[MoO2(C4H4O5)(H2O)2] in water, distorted octahedral, singlet, ligand bound by 1 alcohol O and 1 carboxyl O, protonated at carboxyl O; ligand, in any protonation state: L-malate by B3LYP-D4/C-PCM with no outer waters -> bond length from Mo to the ligand's alcohol O 1.896 Å, bond length from Mo to the ligand's carboxyl O 2.152 Å, shortest bond length from Mo to oxo 1.702 Å, longest bond length from Mo to oxo 1.708 Å, shortest bond length from Mo to water 2.157 Å, longest bond length from Mo to water 2.330 Å
aqueous-phase [MoO3(C2H5O2)]−, tetrahedral, singlet, ligand bound by 1 alcohol O, protonated at alcohol O; ligand, in any protonation state: ethylene glycol by B3LYP-D4/C-PCM with no outer waters -> bond length from Mo to the ligand's alcohol O 1.886 Å, shortest bond length from Mo to oxo 1.739 Å, longest bond length from Mo to oxo 1.746 Å